Computed values

At the SevenNet-0 (machine-learned potential) level, Fe₆BSiGe (P6̄, #174) shows an energy of formation of -0.33 eV per atom.

According to optB86b-vdW, RbTlI₂ (R3̄m, #166) (remark: doubtful: it includes the strain energy of another functional's geometry) has an energy of formation of -1.33 eV per atom.

According to LDA, BeZnGe₂As₄ (I4̄, #82) (remark: doubtful: it includes the strain energy of another functional's geometry) has an energy of formation of -0.13 eV per atom.

At the SevenNet-l3i5 (machine-learned potential) level, ordered InP₀.₂₅As₀.₅Sb₀.₂₅ (I4̄2m, #121) shows an energy of formation of -0.21 eV per atom.

According to r2SCAN, Pd₃MnS₄ (P4₂/m, #84) has an energy of formation of -0.57 eV per atom.

According to PET-OMAD-S (machine-learned potential), Ti5S4 (I4/m) has an energy of formation of -1.43 eV per atom.

According to HSE06, FePdNi₃ (P1̄, #2) (remark: doubtful: it includes the strain energy of another functional's geometry) has an energy of formation of -0.18 eV per atom.

At the LDA level, ZrNiGe (Pnma, #62) (remark: doubtful: it includes the strain energy of another functional's geometry) shows an energy of formation of -0.86 eV per atom.